formula & system & theory & remark & result \\
\hline
the gas-phase reaction GaCl2(OH) → GaCl(OH) + Cl & - & ωB97M(2)//PBE0-D3(BJ) & not checked against measurements & BDE at 298 K 409.7 kJ/mol \\
gas-phase reaction InHMe2 → InMe2 + H & - & PBE0-D3(BJ) & not checked against measurements & BDE at 298 K 285.1 kJ/mol; entropy of reaction at 298 K and 1 bar 117 J/(mol K) \\
the gas-phase reaction Li(dmae) → Li + dmae & dmae: 2-dimethylaminoethoxo & ωB97M-V//PBE0-D3(BJ) & not checked against measurements & BDE at 298 K 416.4 kJ/mol; ΔG$_{rxn}$ at 298 K and 1 bar 376 kJ/mol; ΔG$_{rxn}$ at 500 K and 1 bar 349 kJ/mol; ΔG$_{rxn}$ at 700 K and 1 bar 321 kJ/mol \\
the gas-phase reaction YCp3(PH3) → YCp3 + PH3 & - & CCSD(T)//PBE0-D3(BJ) & not checked against measurements & BDE at 298 K 48.1 kJ/mol \\
gas-phase reaction Zn(OMe)2 → Zn(OMe) + OMe & - & ωB97M-V//PBE0-D3(BJ) & not checked against measurements & BDE at 298 K 337.0 kJ/mol; ΔG$_{rxn}$ at 298 K and 1 bar 289 kJ/mol; ΔG$_{rxn}$ at 500 K and 1 bar 254 kJ/mol; ΔG$_{rxn}$ at 700 K and 1 bar 220 kJ/mol \\
gas-phase reaction InCl(OH)2 → InCl(OH) + OH & - & ωB97M(2)//PBE0-D3(BJ) & not checked against measurements & BDE at 298 K 349.9 kJ/mol \\
gas-phase reaction Ru(CO)4(NMe3) → Ru(CO)4 + NMe3 & - & r2SCAN-D4//PBE0-D3(BJ) & this method missed its lab check & BDE at 298 K 111.7 kJ/mol \\
gas-phase reaction ZnHBr → ZnBr + H & - & CCSD(T)//PBE0-D3(BJ) & - & BDE at 298 K 337.8 kJ/mol \\
gas-phase reaction BCl2(NEt2) → BCl2 + NEt2 & - & r2SCAN-D4//PBE0-D3(BJ) & not checked against measurements & BDE at 298 K 480.7 kJ/mol \\
gas-phase reaction Y(EtCp)3 → Y(EtCp)2 + EtCp & - & PBE0-D3(BJ) & not checked against measurements & BDE at 298 K 379.7 kJ/mol; entropy of reaction at 298 K and 1 bar 214 J/(mol K) \\
the gas-phase reaction MnCp(CO)2(N2) → MnCp(CO)(N2) + CO & - & ωB97M-V//PBE0-D3(BJ) & this method missed its lab check; unsure, as CCSD(T) disagrees & BDE at 298 K 154.4 kJ/mol; ΔG$_{rxn}$ at 298 K and 1 bar 102 kJ/mol; ΔG$_{rxn}$ at 500 K and 1 bar 65 kJ/mol; ΔG$_{rxn}$ at 700 K and 1 bar 30 kJ/mol \\
gas-phase reaction AuCl(NMe3) → AuCl + NMe3 & - & ωB97M-V//PBE0-D3(BJ) & this method missed its lab check & BDE at 298 K 194.8 kJ/mol; ΔG$_{rxn}$ at 298 K and 1 bar 147 kJ/mol; ΔG$_{rxn}$ at 500 K and 1 bar 113 kJ/mol; ΔG$_{rxn}$ at 700 K and 1 bar 80 kJ/mol \\
gas-phase reaction GaCl2(Me-amd) → GaCl2 + Me-amd & Me-amd: N,N'-dimethylacetamidinato & PBE0-D3(BJ) & not checked against measurements & BDE at 298 K 386.5 kJ/mol; entropy of reaction at 298 K and 1 bar 175 J/(mol K) \\
gas-phase reaction WOF4(py) → WOF4 + pyridine & py: pyridine & ωB97M-V//PBE0-D3(BJ) & this method missed its lab check & BDE at 298 K 113.8 kJ/mol; ΔG$_{rxn}$ at 298 K and 1 bar 65 kJ/mol; ΔG$_{rxn}$ at 500 K and 1 bar 29 kJ/mol; ΔG$_{rxn}$ at 700 K and 1 bar -5 kJ/mol \\
gas-phase reaction YCl3(thf) → YCl3 + THF & thf: tetrahydrofuran & ωB97M-V//PBE0-D3(BJ) & not checked against measurements & BDE at 298 K 151.7 kJ/mol; ΔG$_{rxn}$ at 298 K and 1 bar 109 kJ/mol; ΔG$_{rxn}$ at 500 K and 1 bar 77 kJ/mol; ΔG$_{rxn}$ at 700 K and 1 bar 46 kJ/mol \\
gas-phase reaction Ti(OMe)4(AsH3) → Ti(OMe)4 + AsH3 & - & PBE0-D3(BJ) & not checked against measurements; a ligand is only loosely held & BDE at 298 K 11.6 kJ/mol; entropy of reaction at 298 K and 1 bar 113 J/(mol K) \\
gas-phase reaction AlH2(OEt) → AlH(OEt) + H & - & ωB97M(2)//PBE0-D3(BJ) & not checked against measurements & BDE at 298 K 355.6 kJ/mol \\
gas-phase reaction MoCl5(NMe2) → MoCl5 + NMe2 & - & CCSD(T)//PBE0-D3(BJ) & not checked against measurements & BDE at 298 K 163.3 kJ/mol \\
the gas-phase reaction AuCl(OH2) → AuCl + H2O & - & r2SCAN-D4//PBE0-D3(BJ) & this method missed its lab check & BDE at 298 K 121.8 kJ/mol \\
gas-phase reaction MoPhCl5 → MoCl5 + Ph & - & ωB97M-V//PBE0-D3(BJ) & not checked against measurements; unsure, as CCSD(T) disagrees & BDE at 298 K 60.4 kJ/mol; ΔG$_{rxn}$ at 298 K and 1 bar 8 kJ/mol; ΔG$_{rxn}$ at 500 K and 1 bar -29 kJ/mol; ΔG$_{rxn}$ at 700 K and 1 bar -65 kJ/mol \\
gas-phase reaction InCl2(NH2) → InCl(NH2) + Cl & - & r2SCAN-D4//PBE0-D3(BJ) & not checked against measurements & BDE at 298 K 367.7 kJ/mol \\
gas-phase reaction Mo(NtBu)2(NH2)2 → Mo(NtBu)2(NH2) + NH2 & - & r2SCAN-D4//PBE0-D3(BJ) & not checked against measurements & BDE at 298 K 347.3 kJ/mol \\
gas-phase reaction Cr(CO)5(PH3) → Cr(CO)5 + PH3 & - & CCSD(T)//PBE0-D3(BJ) & the program warned about an electronic state & BDE at 298 K 155.8 kJ/mol \\
gas-phase reaction CoH(CO)4 → CoH(CO)3 + CO & - & r2SCAN-D4//PBE0-D3(BJ) & this method missed its lab check & BDE at 298 K 181.3 kJ/mol \\
gas-phase reaction ZnMe(Me-amd) → ZnMe + Me-amd & Me-amd: N,N'-dimethylacetamidinato & PBE0-D3(BJ) & not checked against measurements & BDE at 298 K 339.6 kJ/mol; entropy of reaction at 298 K and 1 bar 153 J/(mol K) \\
gas-phase reaction HfCl2(OiPr)2 → HfCl(OiPr)2 + Cl & - & ωB97M(2)//PBE0-D3(BJ) & not checked against measurements & BDE at 298 K 516.3 kJ/mol \\
the gas-phase reaction Co(nacnac)3 → Co(nacnac)2 + nacnac & nacnac: N,N'-dimethyl-2,4-pentanediiminato & PBE0-D3(BJ) & not checked against measurements; the functionals disagree widely & BDE at 298 K 93.9 kJ/mol; entropy of reaction at 298 K and 1 bar 311 J/(mol K) \\
gas-phase reaction SiI4 → SiI3 + I & - & PBE0-D3(BJ) & - & BDE at 298 K 262.6 kJ/mol; entropy of reaction at 298 K and 1 bar 154 J/(mol K) \\
gas-phase reaction Cr(C6H6)2 → Cr(C6H6) + C6H6 & - & ωB97M-V//PBE0-D3(BJ) & not checked against measurements; unsure, as CCSD(T) disagrees & BDE at 298 K 241.1 kJ/mol; ΔG$_{rxn}$ at 298 K and 1 bar 166 kJ/mol; ΔG$_{rxn}$ at 500 K and 1 bar 118 kJ/mol; ΔG$_{rxn}$ at 700 K and 1 bar 71 kJ/mol \\
gas-phase reaction SnCl3(NEt2) → SnCl3 + NEt2 & - & PBE0-D3(BJ) & not checked against measurements & BDE at 298 K 231.0 kJ/mol; entropy of reaction at 298 K and 1 bar 190 J/(mol K) \\
the gas-phase reaction Ti(NMe2)3(OCH2CF3) → Ti(NMe2)3 + OCH2CF3 & - & PBE0-D3(BJ) & not checked against measurements & BDE at 298 K 435.6 kJ/mol; entropy of reaction at 298 K and 1 bar 190 J/(mol K) \\
the gas-phase reaction Ga(OMe)3 → Ga(OMe)2 + OMe & - & CCSD(T)//PBE0-D3(BJ) & not checked against measurements & BDE at 298 K 376.6 kJ/mol \\